Computed values

crystal & symmetry & method & result \\
\hline
Fe2Ni & P-3m1 & PW91 & DOS within ~0.2 eV of E$_F$ 1.178 states/eV per atom; average Fermi velocity 2.837 10⁵ m/s; spin polarization P close to the Fermi level -40.63 %; maximum spin magnetic moment on a single atom 2.371 Bohr magnetons \\
Ti2AlGaO6 & R3 & DFT (PBEsol) & ΔE$_f$ -2.64 eV atom⁻¹ \\